compound; symmetry; case; functional; result
Ru7Ag; Fmm2; -; GGA-PBEsol; volume 13.7 Å³ per atom
Co3PtNi2; I41/amd; biaxially strained by +2.4% in the (001) plane; EAM (force field); "strain energy 5.188 meV atom⁻¹; ⟨σ∥⟩ (tension positive) 2.771 GPa"
Li2MgY3S6; C2/m; -; HSE; minimum optical phonon frequency ω_min at the Γ point (imaginary modes negative) 105.4 1/cm
NbCoSe2; P-4m2; biaxially strained by +2.4% in the (001) plane; vdW-DF-cx; net magnetization 0.10 μB/atom